Within r2SCAN+rVV10 with HSE06 band edges, a cubic YPd3 (100) contact to trirutile MgSb2O6 (100) (remark: this method failed a lab check: a barrier's change between two metals on one substrate) is found to have an electron barrier of 0.05 eV and a hole barrier of 3.22 eV.